DFT results

Crystal, System, Functional, Remark, Smallest N-Si spacing around the N solute [Å], Smallest N-Ti spacing around the N solute [Å], net Bader charge of the N solute [e], Magnetic moment of the N solute (Hirshfeld) [μB], Volume of the Voronoi polyhedron around the N solute [Å³]
interstitial N at the coincidence interface of C54 TiSi2(001) with two sheets of graphene, "most stable site, one solute atom per 0.59 nm², matched at 1:4 surface cells, rotated by 0.1°, graphene strained by -2.8% and -3.4%, with a the shortest axis and c the longest", r2SCAN+rVV10, "an idealized interface, with no sites tried inside the graphene", 1.75, 1.95, -2.11, 0.00, 11.9